Calculated properties

Sn4Pb3GeSe8, two-dimensional (2D) nanosheet
functional: DFT (PBE)
E_mix (reference: SnGeSe2 and SnPbSe2 sheets of the same type): 0.335 meV per atom